First-principles data

Within r²SCAN+rVV10, LuS(100) [Fm-3m]/BaSnO3(100) [Pm-3m] is found to have a shortest distance across of 2.02 Å and an interface dipole of -0.681 eV.
Within r²SCAN+rVV10 with HSE06 band edges, a MgI2(0001) [P-3m1]/CaSnO3(0001) [R-3] stack is found to have a valence offset (film less substrate) of -1.04 eV and a conduction offset (film less substrate) of -1.71 eV.
triclinic LaYScAlO6 (P-1) was studied in r2SCAN, where its density equals 5.61 g/cm³, its energy above competing phases equals 45 meV/atom and its cohesive energy equals 6.97 eV/atom.
Within r²SCAN+rVV10, CuS2(100) [Pa-3]/LiH(100) [Fm-3m] (remark: this method failed a lab check: work of separation) is found to have a work of separation of 0.360 J/m².
Within r2SCAN, AuCu3-type YIn3 (Pm-3m) is found to have a formation energy of -0.5 eV/atom.
Within r2SCAN, In4GaN5 (P21) is found to have a density of 6.79 g/cm³, an energy above competing phases of 21 meV/atom and a cohesive energy of 3.83 eV/atom.
orthorhombic ordered Mg0.6Zn0.4InNS (Pmc21) was studied in r2SCAN, where its bulk modulus equals 95 GPa.
Within r²SCAN+rVV10, LiCl(100) [Fm-3m]/GeF2(100) [P212121] is found to have a work of separation of 0.222 J/m², a shortest distance across of 1.93 Å and an interface dipole of 0.370 eV.